{"compound": "ZnSn5", "space_group": "Cmmm", "method": "PBEsol", "remark": "without LO-TO splitting", "highest Γ-point phonon frequency [cm⁻¹]": 130}
{"compound": "CsLiZnSe2", "space_group": "I-4m2", "method": "PBEsol", "remark": "without LO-TO splitting", "highest Γ-point phonon frequency [cm⁻¹]": 370}
{"compound": "Sr2CdPSb", "space_group": "Cmc2_1", "method": "HSE06", "remark": "without LO-TO splitting", "highest Γ-point phonon frequency [cm⁻¹]": 233}
{"compound": "MoPd", "space_group": "Pmma", "method": "r2SCAN", "remark": "without LO-TO splitting", "highest Γ-point phonon frequency [cm⁻¹]": 217}
{"compound": "rocksaline MgMoN2", "system": "+4.5% (10-10) biaxial strain", "method": "PET-OMAD-S (machine-learned potential)", "remark": "without LO-TO splitting", "highest Γ-point phonon frequency [cm⁻¹]": 729}
{"compound": "Ta2CoAl3", "space_group": "R-3m", "system": "+0.5% uniaxial strain along [11-20]", "method": "PBEsol", "remark": "without LO-TO splitting", "highest Γ-point phonon frequency [cm⁻¹]": 548}
{"compound": "MgMoO4", "space_group": "Cmcm", "method": "r2SCAN", "remark": "without LO-TO splitting", "highest Γ-point phonon frequency [cm⁻¹]": 971}
{"compound": "InGa2P2As", "space_group": "I-4m2", "system": "pressurized to 2 GPa", "method": "GFN1-xTB (tight binding)", "remark": "without LO-TO splitting", "highest Γ-point phonon frequency [cm⁻¹]": 352}